First-principles data

DFT-HSE06 run on KLuTiO4 [P4/nmm] finished: E_f = -3.1 eV/atom
DFT-r2SCAN run on Cu6NiS7 [P3m1] finished: E_f = -0.3 eV/atom
r2SCAN+rVV10 run on Mg3Bi7 [R-3m] finished: E_f = -0.1 eV/atom
DFT-r2SCAN run on orthorhombic BaNi2P4 finished: E_f = -0.8 eV/atom